DFT results

According to transition-state theory on ωB97M-V//r2SCAN+rVV10, the reaction O-H* + Hf(NMe2)4 → O-Hf(NMe2)3* + HNMe2 (Hf(NMe2)4 = tetrakis(dimethylamido)hafnium) at a full inhibitor layer of CF3C2H4SH (bound by CF3C2H4SH + OH* → C3H4SF3* + H2O; 3.3 per nm²) on a-HfO2 with an OH site density of 6.7 sites/nm² (cell footprint 1.19 nm², gas pressure set to 10 Pa) (remark: not checked against measurements; an unconfirmed saddle; one patch of a glass that a learned potential made; with estimated vibrations) has an Arrhenius activation energy of the surface reaction starting from the adsorbed state at 250 °C of 0.38 eV, a log10 k_fwd (k_fwd in s⁻¹, adsorbed reactant) at 250 °C of 3.5, a log10 of the back-reaction rate constant in s⁻¹ at 250 °C of 10.9 and a log10 of the probability of reaction per gas-surface collision at 250 °C of -8.1.